| Formula | Case | Theory | Remark | Energy relative to the bulk rutile (P42/mnm) phase without strain [meV per cation] | Energy of the equally strained crystal that it was cut from relative to the bulk rutile (P42/mnm) phase without strain [meV per cation] |
|---|---|---|---|---|---|
| a free-standing (101) film of 6 cation layers cut from rutile (P42/mnm) TiO2 | at +2% biaxial strain, bare | r²SCAN on r²SCAN+rVV10 geometries | not checked against measurements; these methods wrongly put other TiO2 phases below rutile | 342.1 | 22.6 |